Computed values

With the study of adsorption in the RPA (on RPBE's orbitals and r²SCAN's structures), we obtain for the (100) Ruddlesden-Popper Hf2Sr3O7 surface in Cmc2_1 (sites: 1) a fluorine adsorption energy in the random phase approximation of 0.70 eV.
Calculations on the (111) surface of HfTa5C6 in C2/m (sites: 1) with RPA, on RPBE's structures yield a fluorine adsorption energy in the random phase approximation of -2.31 eV.